First-principles data

a shorted capacitor of wurtzite Al0.67Sc0.33N (0001) between Al(111) electrodes (8 cation planes thick, ordered alloy with zigzag chains of the rarer cation, fcc Al strained to fit the film, abrupt single-domain model, with 1 N removed and 1 O added for each outermost cation at its top interface, polarized away from the top interface) was studied in r2SCAN+rVV10 (remark: not checked against measurements; an electrode reconstructed in the reference capacitor; includes any change in the interface's reconstruction), where its energy change from the stoichiometric interface (relative to N2 and O2 at 0 K, uncorrected) equals -2.42 eV per N replaced.